First-principles data

With r2SCAN+rVV10, we obtain for a neutral B atom on In's site in clean InN(0001)-(2×2) with In adatoms (slab model with a 1.30 nm² lateral cell) (remark: this method missed its lab check) a segregation energy from the fifth atomic layer to the top atomic layer (a threefold site) (negative if favourable) of -1.40 eV.